r2SCAN+rVV10 gives Ba2Au2AsP [P-6m2] a real part of the dielectric constant at a wavelength of 633 nm of 14 and an imaginary dielectric function ε_2(633 nm) of 10. DFT (r2SCAN) gives Mg7 Y3 [C2/m] a shear modulus of elasticity of 22.5 GPa, a Young's modulus of 57.1 GPa, a Poisson coefficient of 0.27, a crystal density of 2.83 g/cm3, an incompressibility K of 41.6 GPa and an elastic anisotropy (universal index) of 3.8.